DFT results

We ran PBEsol ΔSCF on HSE06 geometries on an O atom (bonded to 2 Si at 1.60 to 1.61 Å with an angle of 140°; 1.9 Å into the amorphous SiO2 from the SiO2/HfO2 interface nearest the channel's upper face) in a stack of HfO2/SiO2 on Si(001) (model 2) (remark: atoms' shifts narrowly missed their lab check; one small model of the interface) and found that its ΔBE(O 1s) vs. the interior mean of the a-SiO2 on the channel's top surface is 0.16 eV, its initial-state term of the O 1s XPS chemical shift, measured from the mean peak position within the amorphous SiO2 layer on the upper channel surface is 0.05 eV and its core-hole screening component of the oxygen 1s XPS shift from the mean peak position inside the amorphous SiO2 covering the channel's top face is 0.11 eV.
We ran ωB97M-V//ωB97X-D3(BJ) on gaseous ZrFCl2⁻ (anion of: dichlorofluorozirconium) (remark: a ground state's spin is unsure) and found that its multiplicity of the most stable spin state is 1.
When the reaction H2O* + O* → 2 OH* on Si-terminated tetragonal MoSi2(112) precovered with 14.5 O per nm² (1.24 nm² surface supercell) is calculated with rev-vdW-DF2 (remark: this method missed its lab check on clean surfaces' barriers; the surface itself rearranges; the layer rearranges into a lower form than its reference; the layer has a lower arrangement that the search missed; may include a further rebuilding of the surface), the transition-state energy relative to the separately adsorbed products is 0.15 eV.
We ran LAK on r²SCAN geometries on a Zn atom (bonded to 4 O; 3.03 Å from the defect) at an O vacancy holding one H (charge -1; as H on metal; the missing O was bonded to 3 In and 1 Ga; nearest metals In at 2.2 Å, In at 2.2 Å, Ga at 2.6 Å, In at 2.9 Å and In at 3.0 Å) in a-In–Ga–Zn–O with cation ratio In:Ga:Zn = 4:1:1 (remark: such values missed their lab check; a learned potential made the glass; metals trap two of the electrons, and in HSE06 such forms are almost never as stable as charge +1; includes a lasting rearrangement of the glass) and found that its ⁶⁷Zn NMR quadrupolar coupling parameter C_Q is 20.7 MHz.
We ran PBEsol on HSE06 geometries on the vacancy–N complex (VO–NO) in monoclinic ZrO2 [P21/c] (charge 0, spin 1/2, on the O site with 4 Zr at a mean 2.21 Å and the O site with 3 Zr at a mean 2.09 Å, about C1 symmetry, nucleus: Zr with 6 O at 2.04 to 2.27 Å, with the most spin) (remark: hardly checked against measurements for such a metal; much of the isotropic part may be the PAW potential's error; the isotropic part is numerically unsure by about 3 MHz; the orbital term is left out, and may be large; the isotropic part lacks core polarization) and found that its isotropic component of the ⁹¹Zr hyperfine tensor is -85.0 MHz.
When the gas-phase dissociative ionization e⁻ + SiH(OMe)2 → Si(OMe)2⁺ + H + 2 e⁻ is calculated with PBE0-D3(BJ)//ωB97X-D3(BJ) (remark: not checked against measurements), the reaction threshold energy from thermochemistry at 0 K is 10.20 eV.
When ZrTe [P-6m2] (r2SCAN structure) is calculated with r²SCAN + Boltzmann transport with a constant mean free path (remark: not checked against measurements; its Fermi surface is small, so slight doping could change this greatly), the three-axis average of the transverse orbital MR at a field-mean free path product of 100 T nm is 2.8 %, the three-axis average of the transverse orbital MR at a field-mean free path product of 1000 T nm is 130 %, the orbital Δρ/ρ (B ∥ I, three-axis average, Bℓ = 100 T nm) is 0.61 % and the orbital Δρ/ρ (B ∥ I, three-axis average, Bℓ = 1000 T nm) is 6.5 %.
We ran PBE0-D3(BJ)//ωB97X-D3(BJ) on the gas-phase dissociation WOCl2 → WCl2 + O (remark: not checked against measurements; a ground state's spin is unsure) and found that its bond cleavage energy at 0 K is 7.49 eV.
We ran DFT-LDA on tetragonal (P42/nmc) HfO2 with La on 6.25% of the cation sites and compensating vacancies on 1.56% of the O sites (clamped to the polar phase's (111) plane at -1% biaxial strain, in its own lowest orientation, one quasi-random Hf30La2O63 cell) (remark: not checked against measurements; the tetragonal cell is distorted, and is tetragonal only on average) and found that its shortest cell edge in the pseudocubic setting is 5.052 Å, its intermediate-length cell edge in the pseudocubic setting is 5.060 Å and its max(apc, bpc, cpc) is 5.094 Å.
We ran optB88-vdW//rev-vdW-DF2 on the reaction AlH(CH3)2Cl* + CoCl* → Al(CH3)2Cl* + CoHCl* on the Al/Co-terminated CoAl(110) surface (remark: the same calculation in rev-vdW-DF2 missed its lab check; the program warned about an electronic state; the path may rise further; only an estimate, as no saddle converged) and found that its transition-state energy relative to the separately adsorbed reactants is 0.75 eV.
When hydroxylated wurtzite ZnO(0001), with 5.6 bridging OH per nm², after adsorbing 1.8 HF per nm² (1.08 nm² cell) is calculated with r²SCAN+rVV10 (remark: a rebuilt layer, which a real surface needn't reach; from a provisional projection; the polar slab has an unscreened field), the mean ICOHP per H–O bond, added H with 1 O neighbours is -9.09 eV and the mean ICOBI per H–O bond, added H with 1 O neighbours is 0.72.
When the Ru(0001) slab with a (2×2) O_hcp adlayer at ¼ ML and 15.9 added F adatoms per nm² (surface unit cell of 1.01 nm²) is calculated with r²SCAN+rVV10 (remark: a rebuilt layer, which a real surface needn't reach), the initial-state mean Bader charge of the surface ruthenium atoms that go on to bond 1 added F is 0.20 e, the mean net atomic charge (Bader) after modification, surface Ru with 1 added F neighbours is 0.49 e, the ⟨d⟩ before modification (intact back bonds to O and Ru, surface Ru receiving 1 added F) is 2.605 Å and the average length of intact back bonds to O and Ru after modification, for surface Ru bonded to 1 added F is 2.600 Å.
When an O atom (bonded to 3 In and 1 Zn; 3.65 Å from the defect) at an O vacancy holding one H (charge +1; as H on metal; the missing O was bonded to 1 In, 1 Ga and 1 Zn; nearest metals Ga at 1.7 Å, Zn at 1.9 Å, In at 2.9 Å, Zn at 3.5 Å and Ga at 3.5 Å) in a-In–Ga–Zn–O with cation ratio In:Ga:Zn = 1:2:1 is calculated with LAK on r²SCAN geometries (remark: such values missed their lab check; a learned potential made the glass; includes a lasting rearrangement of the glass), the ¹⁷O QCC (C_Q) is -2.53 MHz.
We ran r2SCAN meta-GGA on an O atom (bonded to 3 Zn; 3.25 Å from the defect) at interstitial H (charge -1; as H on metal; nearest metals Zn at 1.6 Å, Zn at 1.7 Å, Zn at 2.2 Å, Zn at 2.8 Å and Zn at 3.2 Å) in amorphous oxide of Ga and Zn in the atomic ratio 1:5 (remark: such values missed their lab check; a learned potential made the glass; usually not the lowest form at this charge; includes a lasting rearrangement of the glass) and found that its ¹⁷O QCC (C_Q) is 2.93 MHz and its asymmetry parameter η of the electric field gradient tensor is 0.52.
We ran r²SCAN+rVV10 on non-polar orthorhombic (Pbcn) HfO2 with Lu on 3.12% of the cation sites and Ta on 3.12% of the cation sites (stress-free, one quasi-random Hf30LuTaO64 cell) and found that its unit-cell volume per cation site is 36.48 Å³.
When the vapor-phase reaction between Cu(dmap)2 and a free H atom that yields Cu(CH3N(CH2)CH2CH(CH3)O)(dmap) and H2 (dmap: 1-dimethylamino-2-propoxide) is calculated with transition-state theory with Eckart tunneling on PW6B95-D3(BJ)//ωB97X-D3(BJ) (remark: not checked against measurements; spin-contaminated), the log10(k∞/cm³ molecule⁻¹ s⁻¹) at 100 °C is -13.2, the log10(k∞/cm³ molecule⁻¹ s⁻¹) at 200 °C is -12.7, the log10(k∞/cm³ molecule⁻¹ s⁻¹) at 300 °C is -12.4 and the log10(k∞/cm³ molecule⁻¹ s⁻¹) at 400 °C is -12.2.
When a Mo atom (bonded to 2 O and 2 Cl, and to O and Mo of the surface) of intact adsorbed MoO2Cl2 on Mo(110)-(2×1) with 0.5 ML of O in threefold hollow sites (adsorbed at a surface density of 0.89 × 10¹⁴ per cm²) is calculated with r²SCAN+rVV10 (remark: partly dissociated, with a bond stretched by over 18%), the perpendicular height above the outermost heavy atom of the adsorbate-free substrate is 1.3 Å.
When the gas-phase dissociation InMe3(NHMe2)⁻ (in loosely held pieces) → InMe2(NHMe2) + CH3⁻ is calculated with ωB97M-V//ωB97X-D3(BJ) (remark: not checked against measurements; the ion is at best metastable; a dipole-bound anion wouldn't show in this basis), the energy change on dissociation at 0 K is 2.49 eV.
We ran r²SCAN-D4//ωB97X-D3(BJ) on the gas-phase dissociative electron attachment e⁻ + Et2O → CH3CH2OCH2 + CH3⁻ (parent molecule: diethyl ether) (remark: not checked against measurements) and found that its reaction threshold energy from thermochemistry at 0 K is 3.46 eV.
When the proton-assisted ligand exchange of aqueous [HfCl(OH)3(H2O)2] with Cl⁻ ([HfCl(OH)3(H2O)2] + Cl⁻ + H⁺ ⇌ [HfCl2(OH)2(H2O)2] + H2O) is calculated with ωB97M-V/C-PCM//B3LYP-D4 with no outer waters and a literature proton hydration energy (remark: not checked against measurements, and ωB97M-V/SMD's mean absolute error on binding constants is 8.1 log units), the log Keq at 25 °C is 3.2.
We ran DD-PBE0 on HSE06 geometries on Ni at an interstitial site (Ni_i) in m-HfO2 (charge -1, spin 1/2, about C1 symmetry, nucleus: Hf with 7 O at 2.06 to 2.32 Å and 1 Ni at 2.56 Å, 2.56 Å from the atom with the most spin) (remark: this charge is never the stable one) and found that its spin density integrated over the atom's Voronoi cell is 0.098 electrons.
When a C atom (bonded to H, C and N, and to Ru of the surface) of intact adsorbed pyridine on bare RuAl(110) (coverage 1.00 per nm²) is calculated with RPBE ΔSCF on r²SCAN+rVV10 geometries (remark: not checked against measurements), the core-level C 1s binding-energy shift (relative to C bonded to H, N and C in gaseous pyridine, after adding the adsorbate-free surface's work function) is -1.70 eV.
We ran r²SCAN + Boltzmann transport with a constant relaxation time on cubic Li2CdPb [F-43m] (relaxed using the r2SCAN functional) (remark: this method missed its lab check on Hall coefficients for a constant mean free path; the lattice has imaginary phonons at 295 K in one or more functionals) and found that its initial slope dρ_H/dB of the ordinary Hall resistivity at 295 K (negative if electron-like) is -4.70 ×10⁻¹⁰ m³/C.
We ran B2GP-PLYP-D3(BJ)//ωB97X-D3(BJ) on the gas-phase ion-pair formation e⁻ + c-C4H8 → C4H7⁺ (SMILES [CH]1CCC1) + H⁻ + e⁻ (parent molecule: cyclobutane) (remark: not checked against measurements) and found that its reaction threshold energy from thermochemistry at 0 K is 10.50 eV.